1. gamma-MnO2 [C2/m], (001) slab, 15.0 Å thick layer: GGA-PBEsol (remark: not the ground state) γ_surf 0.80 J/m^2
2. TaWS2Te2 [P3m1], arsenic-on-tellurium substitution (As_Te) (site 2 of 4), 1 out of 12: r2SCAN+D3(BJ) (remark: doubtful: the average over energy may be far from the value at the Fermi level itself, and can even change the other way) average DOS within approximately ±0.4 eV of the Fermi level 0.494 states/eV per atom
3. IrInO4 [P2/c], neutral vacancy on the indium sublattice (V_In), 24-atom supercell, referenced to the pure elements: GGA-PBEsol formation energy 4.47 eV
4. TiVNi2Si2Ge2 [Fmmm]: MACE-MPA-0 (machine-learned potential) (remark: doubtful: it relaxed to a cell whose proportions differ from the given one's by over 8%) volume 13.0 A^3/atom
5. M-carbon (C), neutral lithium interstitial (Li_i), 32-atom supercell, referenced to the pure elements: PBEsol+D3 (remark: doubtful: it includes the strain energy of another functional's geometry) formation energy 4.82 eV
6. InGa3Se4 [Cm], 2D slab, thickness 1 layer: HSE06+D3 (remark: doubtful) electron affinity 3.73 eV
7. FeB4 [P63/mmc], (10-10) slab, 9.9 Å thick layer: HSE calculated bandgap energy 0.00 eV; vs experiment: bulk FeB4 (phase not stated): band gap 0 eV (a metal, no gap)
8. CaMgPt2Al [I-4m2], (100) surface, 12.3 Å film: rev-vdW-DF2 calculated bandgap energy 0.00 eV
9. Co3Al4 [R-3m]: HSE (remark: doubtful: it includes the strain energy of another functional's geometry) ΔH_f -0.28 eV per atom
10. Ag2Zn5Al [I4/mmm]: HSE average DOS within approximately ±0.4 eV of the Fermi level 0.256 states/eV per atom
11. NbIr2Cu [I4/mmm], (100) slab, 7.9 Å thick layer: optB86b-vdW work function Φ 4.83 eV
12. Ta2Ti3C5 [Immm]: GGA-PBEsol incompressibility 299 GPa
13. Ag7In6 [R-3m], neutral vacancy on the indium sublattice (V_In) (8-fold site), 26-atom supercell, Ag-rich conditions: PET-MAD-S 1.6 (machine-learned potential) formation energy 0.58 eV
14. ScTe [P63/mmc], In substituting for Sc, 1 in 16: OFR2 average DOS within approximately ±0.4 eV of the Fermi level 0.651 states/eV per atom
15. AgAlS2 [P3m1], C substituting for S (4-fold site), 1 in 18: HSE (remark: doubtful: it includes the strain energy of another functional's geometry) substitution energy 6.58 eV
16. vacancy-ordered double perovskite Cs2TeBr6 [Fm-3m], neutral Cs vacancy, 36-atom cell: r2SCAN+D4 (remark: doubtful: the moment doesn't fit the electron count, so bands are partly filled on this k-mesh) total spin magnetic moment of the cell 0.826 μ_B, max. atomic spin moment m_s 0.029 μ_B
17. Sb2AsS2 [C2/m], chromium-on-antimony substitution (Cr_Sb) (3-fold site), 1 out of 12: r2SCAN+rVV10 calculated largest energy gap near the Fermi level 0.371 eV, calculated energy separation between the highest filled and lowest empty states 0.371 eV
18. NiCu, (001) film, about 8 Å thick ({10-11} on the underlying hexagonal axes), with Co for the outermost Cu: GGA-PBEsol (remark: doubtful: the cells may differ in a second way, such as a distortion that only some of them made, so their differences needn't come from the stated change) work function Φ 4.96 eV
19. GeP [R-3m], 2D slab, 4L: r2SCAN+D3(BJ) IP 4.98 eV
20. In2S2Te [I41md], Cl substituting for S, 1 in 12: GGA-PBEsol length of lattice vector a 7.570 angstrom, c-axis length 10.90 angstrom, mean dopant–neighbour distance over the 3 closest atoms 2.808 angstrom, change in average atomic volume 0.373 %
21. Cu2HfS3 [C2/m]: PET-MAD-S 1.6+D3(BJ) (machine-learned potential) minimum optical phonon frequency ω_min at the Γ point (imaginary modes negative) -42.06 cm-1
22. AgCl [R3m], sulfur-on-chlorine substitution (S_Cl) (site 2 of 4), 1 out of 16: LDA (remark: doubtful: the moment doesn't fit the electron count, so bands are partly filled on this k-mesh) total spin magnetic moment of the cell 0.776 μ_B, max. atomic spin moment m_s 0.294 μ_B
23. Ti11Sb5 [C2], neutral N interstitial, 32-atom cell, Sb-rich: GGA-PBEsol formation energy -2.17 eV
24. La3Ta2N6, slab model of the (101) surface, approximately 12 Å thick: GGA-PBEsol average DOS within approximately ±0.2 eV of the Fermi level 0.177 states/eV per atom
25. YScMn2CSi2 [Cm], (010) surface, 7.4 Å film: GGA-PBEsol average DOS within approximately ±0.2 eV of the Fermi level 0.651 states/eV per atom, electron spin polarization in an energy window around E_F 10.80 %, max. atomic spin moment m_s 2.035 μ_B
26. Ag3AuS2 [Ibam]: r²SCAN (remark: doubtful: it relaxed to a cell whose proportions differ from the given one's by over 8%) ΔH_f -0.13 eV per atom
27. Nb4C2SiSn [P-6m2]: r²SCAN length of lattice vector a 3.246 angstrom, c-axis length 13.06 angstrom
28. SnSeTe [Pnma], (010) slab, 8.0 Å thick layer: MS-B86bl IP 4.84 eV
29. LaRhPdSbAs [P4/nmm], neutral carbon interstitial (C_i), 30-atom supercell: LDA average DOS within approximately ±0.4 eV of the Fermi level 0.461 states/eV per atom
30. Sc2O [I41/amd], (110) slab, 10.8 Å thick layer: vdW-DF-cx work function Φ 2.40 eV
31. MgSnZn2O4 [Cm], (010) slab, 6.7 Å thick layer: r²SCAN average nearest-neighbor distance ⟨d_NN⟩ 1.937 angstrom, film thickness measured between the outermost atomic centers 5.789 angstrom, min. internuclear distance 1.874 angstrom
32. Ca4PdN2 [Cmcm], scandium-on-calcium substitution (Sc_Ca) (4-fold site), 1 out of 16: GGA-PBEsol calculated largest energy gap near the Fermi level 0.295 eV, calculated energy separation between the highest filled and lowest empty states 0.000 eV